Computed values

Task: estimate the optB88-vdW result for a sheet of HfSbSe4 (C2/m) (2 layers).
Answer: WF 6.12 eV

Q: What does r2SCAN+rVV10 give for the (100) face of tetragonal RuIn3 (P4_2/mnm, no. 136) (17.5 Å film)?
A: The WF is 4.12 eV.

Q: What does DFT (PBEsol) give for the (100) surface of HfCoSi (I4/mmm) (3.7 Å film)?
A: The WF is 4.51 eV.

Task: estimate the DFT (PBEsol) result for TiPdGe (P-62m).
Answer: enthalpy of formation -0.75 eV/atom